First-principles data

According to r2SCAN+rVV10, CsAlTe2 [C2/c, No. 15] has a ρ of 4.29 g cm⁻³, an E_compound − E_competing phases of -94 meV per atom and an E_coh of 3.37 eV atom⁻¹.
At the r²SCAN level, C15 yttrium dialuminide shows a volume per atom of 20.2 Å3/atom.
At the HSE06 level, LiSrCdAsS [P-3m1, No. 164] shows a calculated VBM–CBM gap of 1.88 eV.
According to r²SCAN, Ca2B2O5 [P-1] has a ρ of 2.75 g cm⁻³, an E_compound − E_competing phases of 2 meV per atom and an E_coh of 6.48 eV atom⁻¹. Measurements on Ca2B2O5 (P21/c) find a density of 2.85 g/cm³.
According to r²SCAN, cobalt pernitride [Pnnm, No. 58] has a formation energy per atom of 0.10 eV atom⁻¹.
According to r2SCAN+rVV10, CaZrSb [P4/nmm] has a volume per atom of 26.5 Å3/atom.
At the r2SCAN+rVV10 level, orthorhombic MgSiN2 [Pna21] shows a net magnetic moment μ of 0.00 μB per atom.
At the HSE06 level, (H3O)Ti2O3(HF)F3·2H2O [P2_1, No. 4] shows a calculated smallest valence-to-conduction band separation at the same k-point of 3.82 eV.
According to r²SCAN, the (0 0 1) face of Ti12O23 [C2/m, No. 12] has a work function Φ of 5.06 eV.
At the r2SCAN0 level, Sr3Y8GeF32 [Pm, No. 6] shows a net magnetic moment μ of 0.00 μB per atom.
According to r²SCAN, Cu2CdGeO4 [C2/c, No. 15] has a net magnetic moment μ of 0.00 μB per atom.
At the r2SCAN+rVV10 level, KCuSc2Se4 [Cmcm, No. 63] shows a ρ of 4.66 g cm⁻³ and an E_coh of 4.62 eV atom⁻¹.
At the r²SCAN level, CuAl2PN4 [I-42m] shows a volume per atom of 9.9 Å3/atom.
According to r²SCAN, the (0 1 0) face of InGa3N4 [Pmn2_1, No. 31] has a surface energy per unit area of 1.68 J m⁻².
At the r2SCAN+rVV10 level, Li4GeSe4 [Pnma, No. 62] shows a bulk modulus B of 31 GPa.
At the r²SCAN level, LiZr2N3 [P3_112, No. 151] shows a formation energy per atom of -1.66 eV atom⁻¹.
At the r²SCAN level, the (1 0 3) face of C11b niobium disilicide shows a work function Φ of 4.39 eV. When NbSi2 (P6222) is measured, the work function is 4.19 eV (298 K).
At the r²SCAN level, Sc5Zr2N9 [P4/mmm] shows a ρ of 4.56 g cm⁻³, an E_compound − E_competing phases of 72 meV per atom, an E_coh of 6.49 eV atom⁻¹ and a Fermi-level density of states of 0.23 per eV per atom.
According to r²SCAN, Li3CuCl4 [Pmn2_1, No. 31] has a ρ of 2.33 g cm⁻³ and an E_compound − E_competing phases of 17 meV per atom.
At the r²SCAN level, Ca5CdWO6F6 [P1, No. 1] shows a calculated VBM–CBM gap of 3.72 eV.
At the r²SCAN level, RuCuGe2 [Pmn21] shows a rigidity modulus of 61 GPa and an elastic modulus (E) of 162 GPa.
At the HSE06 level, LiSrYbAlSbSe2 [P6_3/mmc, No. 194] shows a calculated smallest valence-to-conduction band separation at the same k-point of 1.87 eV and a calculated Eg^SOC of 1.17 eV.
According to r²SCAN, Ca8Mn15CoP16 [P1, No. 1] has a ρ of 3.66 g cm⁻³, an E_compound − E_competing phases of 19 meV per atom and an E_coh of 4.06 eV atom⁻¹.
According to r²SCAN, Sr6Nb7O21 [R-3, No. 148] has an elongation of the Wulff shape of 1.01, a flatness of the equilibrium crystal shape of 1, a percentage of total facet area from the dominant form in the equilibrium morphology of 41 %, a mean specific surface energy of the Wulff polyhedron of 1.31 J m⁻², a formation energy ΔEf for a 5 nm crystallite of -2.983 eV atom⁻¹ and a particle sphericity from the Wulff construction of 0.94.
At the r²SCAN level, a neutral Zn vacancy in ZnSnP2 [Cm] (Zn-rich) shows an energy of formation of 3.20 eV.
According to r²SCAN, Cs2Hg3C22 [Cmmm, No. 65] has a net magnetic moment μ of 0.00 μB per atom.
According to r²SCAN, the (010) surface of Tm2BeO4 [Pnma] has a surface energy per unit area of 1.36 J m⁻².
According to HSE06, La2ZrO5 [Pnma, No. 62] has a calculated VBM–CBM gap of 5.26 eV.
According to r²SCAN, La2SnO [P4/nmm, No. 129] has a formation energy per atom of -2.08 eV atom⁻¹.
According to r²SCAN, Li47TcO23N [Pm, No. 6] has a volume per atom of 8.0 Å3/atom.
At the HSE06 level, InGaAl2Te6 [P1] shows a volume per atom of 33.8 Å3/atom.
According to r²SCAN, Ca14Ac7P6NI28 [P3, No. 143] has a volume per atom of 39.8 Å3/atom.